{"formula": "TaSn₂S₃Se₃", "sg": "P3m1", "case": "neutral tantalum vacancy (V_Ta), 36-atom cell, from the pure elements", "xc": "rMS-RPBEl", "remark": "doubtful: it includes the strain energy of another functional's geometry", "defect formation energy [eV]": 2.76}
{"formula": "Au₇AgIn₆Sn₂", "sg": "Pmm2", "case": "neutral gold antisite on the indium site (Au_In) (site 4 of 4), 32-atom cell, from the pure elements", "xc": "PET-OMat-S (machine-learned potential)", "defect formation energy [eV]": 0.68}
{"formula": "Cd₅SSe₃Te", "sg": "Cm", "case": "neutral sulfur antisite on the selenium site (S_Se) (site 2 of 3), 30-atom cell, from the pure elements", "xc": "hybrid DFT (HSE06)", "defect formation energy [eV]": 0.03}
{"formula": "YMnGe", "sg": "Pnma", "case": "neutral yttrium vacancy (V_Y), 24-atom cell, from the pure elements", "xc": "PET-OMat-S (machine-learned potential)", "defect formation energy [eV]": 3.22}
{"formula": "LaPSe", "sg": "Pnma", "case": "neutral Se vacancy, 24-atom cell, from the pure elements", "xc": "DFT-PBEsol", "defect formation energy [eV]": 2.93}
{"formula": "CsAuSe₂S", "sg": "C2/c", "case": "neutral selenium vacancy (V_Se), 30-atom cell, from the pure elements", "xc": "DFT (LDA)", "remark": "doubtful: it includes the strain energy of another functional's geometry", "defect formation energy [eV]": 0.45}
{"formula": "In6AlP2As5", "sg": "Cm", "case": "neutral In vacancy (site 3 of 6), 42-atom cell, from the pure elements", "xc": "r2SCAN+D4", "remark": "doubtful", "defect formation energy [eV]": 3.90}
{"formula": "Sr5Ge2Sb", "sg": "Fmmm", "case": "neutral Sb-on-Ge antisite, 32-atom cell, from the pure elements", "xc": "DFT (r2SCAN)", "defect formation energy [eV]": -0.72}
{"formula": "Ti4VO8", "sg": "C2/m", "case": "neutral Ti vacancy (site 3 of 3), 26-atom cell, from the pure elements", "xc": "DFT (r2SCAN)", "defect formation energy [eV]": 3.70}
{"formula": "BaCa₃Se₄", "sg": "P6₃/mmc", "case": "neutral calcium self-interstitial (Caᵢ), 48-atom cell, from the pure elements", "xc": "SevenNet-l3i5 (machine-learned potential)", "defect formation energy [eV]": 1.85}
{"formula": "Sn6GeSi3", "sg": "P1", "case": "neutral Si vacancy (next to 1 Ge and 3 Si), 30-atom cell, from the pure elements", "xc": "MACE-MPA-0 (machine-learned potential)", "remark": "doubtful: a label or description may not fit the structure that was computed", "defect formation energy [eV]": 0.72}
{"formula": "WMo2Se2Te4", "sg": "P-6m2", "case": "neutral Mo vacancy, 36-atom cell, from the pure elements", "xc": "rVV10", "defect formation energy [eV]": 2.53}
{"formula": "Ca₂Pd₇GaP₃", "sg": "I4̄m2", "case": "neutral palladium vacancy (V_Pd) (site 3 of 4), 26-atom cell, from the pure elements", "xc": "MACE-MPA-0 (machine-learned potential)", "defect formation energy [eV]": 1.34}
{"formula": "MgPb₂S₃", "sg": "Immm", "case": "neutral lead vacancy (V_Pb), 30-atom cell, from the pure elements", "xc": "r2SCAN+rVV10", "defect formation energy [eV]": 2.32}
{"formula": "Pt₃NiAl₄", "sg": "P4/mmm", "case": "neutral nickel vacancy (V_Ni), 32-atom cell, from the pure elements", "xc": "DFT (r2SCAN)", "defect formation energy [eV]": 0.91}
{"formula": "NiAgS₄", "sg": "P2/c", "case": "neutral silver vacancy (V_Ag), 24-atom cell, from the pure elements", "xc": "DFT-PBEsol", "defect formation energy [eV]": 0.75}